DFT results

| crystal | space group | case | method | remark | top optical phonon [cm⁻¹] |
|---|---|---|---|---|---|
| ScHf₂N | No. 65 | - | HSE06 | without LO-TO splitting | 600 |
| ScAl₄P₅ | No. 82 | - | HSE06 | without LO-TO splitting | 427 |
| Hf4CO3 | Pm-3m | - | PBEsol | without LO-TO splitting | 560 |
| Nb₅Mo | No. 65 | - | r2SCAN | without LO-TO splitting | 232 |
| GaAl3P2As2 | R3m | on the lattice of GaAl3P2Sb2 | N12 | without LO-TO splitting | 390 |
| ordered Ba₀.₅Ca₀.₅Ge₂Se₅ | No. 1 | - | PBEsol | without LO-TO splitting | 302 |
| double perovskite Sr₂AlNbO₆ | - | under biaxial strain of +2% in the (001) plane | PBEsol | without LO-TO splitting | 817 |
| ordered Rb₀.₅K₀.₅MgAs | No. 99 | - | PET-OMat-S (machine-learned potential) | without LO-TO splitting | 282 |
| MgTaRh2 | Fm-3m | - | PBEsol | without LO-TO splitting | 317 |
| Ga₃AlNAs₃ | No. 8 | - | MACE-MPA-0 (machine-learned potential) | without LO-TO splitting | 518 |
| ordered Mg₀.₁₂₅Cd₀.₂₅Zn₀.₆₂₅Se | No. 156 | - | r2SCAN | without LO-TO splitting | 325 |
| A15 Ti₃Hg | - | - | HSE06 | without LO-TO splitting | 352 |
| CrPdNi₄ | No. 216 | - | PBEsol | not the ground state; without LO-TO splitting | 441 |
| WSCl₄ | No. 2 | - | HSE06+D3(BJ) | without LO-TO splitting | 593 |
| TiRe₃S₆Te₂ | No. 156 | - | rVV10 | without LO-TO splitting | 386 |
| Rh4AgLi | Pmmm | +1.2% shear strain between [010] and [001] | HSE06 | without LO-TO splitting | 542 |